Formula; Symmetry; Case; Theory; Result
SnMn3C; Pm-3m; phosphorus incorporated on the carbon sublattice (P(C)), substitution level 1/8; DFT-r2SCAN; "DOS within ~0.4 eV of E_F 0.564 states/eV per atom; spin polarisation in the vicinity of the Fermi level -39.62 %; maximum atom-resolved spin moment 3.550 μB"
Pt2In3; P-3m1; -; DFT-PBEsol; DOS within ~0.4 eV of E_F 0.253 states/eV per atom
W3TaS5Te3; Pm; bromine incorporated on the sulfur sublattice (Br(S)) (site 2 of 5), substitution level 1/10; DFT-HSE06; DOS within ~0.4 eV of E_F 0.259 states/eV per atom
Sc8Si3Te4Se; R-3m; W substituting for Sc (next to 3 Si and 3 Te), 1 in 16; DFT-PBEsol; DOS within ~0.4 eV of E_F 0.411 states/eV per atom
SnCuPd2; P4/mmm; neutral copper vacancy (V(Cu)), supercell of 32 atoms; DFT-HSE06; DOS within ~0.4 eV of E_F 0.387 states/eV per atom
Al2PdLa2; C2/m; gallium incorporated on the aluminum sublattice (Ga(Al)) (4-fold site), substitution level 1/12; DFT-PBEsol; DOS within ~0.4 eV of E_F 0.766 states/eV per atom
Mg2La3Ag; C2/m; Hf substituting for La (next to 4 Ag, 6 La and 4 Mg), 1 in 12; HISS; DOS within ~0.4 eV of E_F 0.826 states/eV per atom
Pd4Ge; Cmmm; neutral interstitial hydrogen atom (H(i)), supercell of 30 atoms; DFT-PBEsol; DOS within ~0.4 eV of E_F 0.459 states/eV per atom